{"formula": "CaCd₂As₂", "sg": "No. 164", "xc": "PBEsol+D3(BJ)", "min. optical phonon freq. at Γ (imag. as negative) [cm⁻¹]": 68.37}
{"formula": "ceria (CeO2)", "sg": "Fm-3m", "xc": "revPBE", "min. optical phonon freq. at Γ (imag. as negative) [cm⁻¹]": 242.4}
{"formula": "LiSrIn3P4", "sg": "P-43m", "xc": "MACE-MPA-0 (machine-learned potential)", "min. optical phonon freq. at Γ (imag. as negative) [cm⁻¹]": 51.31}
{"formula": "V₂InO₄", "sg": "No. 227", "xc": "SevenNet-l3i5 (machine-learned potential)", "remark": "not the ground state", "min. optical phonon freq. at Γ (imag. as negative) [cm⁻¹]": 86.61}
{"formula": "α-sodium aluminum dioxide", "case": "+1% uniaxial strain along [1-100]", "xc": "r²SCAN", "min. optical phonon freq. at Γ (imag. as negative) [cm⁻¹]": 205.9, "ε∞ (isotropic average)": 2.791, "direction-averaged n(0)": 1.671, "measured": "unstrained NaAlO2 (Pna21): refractive index = 1.566 (at 589 nm)"}
{"formula": "NiCuAl₂", "sg": "No. 156", "xc": "GGA-PBEsol", "min. optical phonon freq. at Γ (imag. as negative) [cm⁻¹]": 99.93}
{"formula": "Al4AsSb3", "sg": "I-42m", "case": "-2.4% biaxial strain in the (001) plane", "xc": "GGA-PBEsol", "min. optical phonon freq. at Γ (imag. as negative) [cm⁻¹]": 62.59}
{"formula": "LaFeAl₂O₆", "sg": "No. 121", "xc": "CHGNet 0.3.0 (machine-learned potential)", "remark": "not the ground state", "min. optical phonon freq. at Γ (imag. as negative) [cm⁻¹]": -163.7}
{"formula": "Li₇Au₂N₃", "sg": "No. 166", "xc": "GGA-PBE", "min. optical phonon freq. at Γ (imag. as negative) [cm⁻¹]": -174.0}
{"formula": "HfTa₂Nb₂C₅", "sg": "No. 8", "xc": "PET-OMAD-S (machine-learned potential)", "min. optical phonon freq. at Γ (imag. as negative) [cm⁻¹]": 109.9}
{"formula": "δ-tungsten mononitride", "case": "+2% biaxial strain in the (0001) plane", "xc": "CHGNet 0.3.0 (machine-learned potential)", "min. optical phonon freq. at Γ (imag. as negative) [cm⁻¹]": 313.0}
{"formula": "hafnium(IV) silicate", "sg": "No. 115", "xc": "GGA-PBE", "min. optical phonon freq. at Γ (imag. as negative) [cm⁻¹]": -44.45}
{"formula": "Al₂PdAu", "sg": "No. 225", "xc": "PET-OMat-S (machine-learned potential)", "min. optical phonon freq. at Γ (imag. as negative) [cm⁻¹]": 80.19}
{"formula": "SnSiO₃", "sg": "No. 148", "xc": "MACE-MPA-0 (machine-learned potential)", "min. optical phonon freq. at Γ (imag. as negative) [cm⁻¹]": 100.9}
{"formula": "BaCaO₂", "sg": "No. 166", "xc": "PBE+D3(BJ)", "min. optical phonon freq. at Γ (imag. as negative) [cm⁻¹]": -179.7}
{"formula": "MoAg", "sg": "No. 51", "xc": "PET-OMAD-S (machine-learned potential)", "min. optical phonon freq. at Γ (imag. as negative) [cm⁻¹]": -56.76}